Simulation summary

bare cubic TaN(100), distorted, surface Ta atom (bonded to 5 N, and to O of the adsorbate; 0.1 Å below the adsorbate-free surface's top heavy atom; one of 4 alike) beside intact adsorbed RuO4, coverage 0.65 per nm²
functional: PBEsol ΔSCF on r²SCAN+rVV10 geometries
remark: its lab check passed, but had no case like this; the thin slab distorts; the surface is metastable, as it has a lower form; partly dissociated, with a bond stretched by over 18%; may be in another magnetic state; the slab is probably too thin, so it may be 0.4 eV off; its calibration, in a metal, may not carry over; a bond of the surface opens
Ta 4f7/2 core-level binding energy relative to EF (calibrated against one experimental peak): 24.19 eV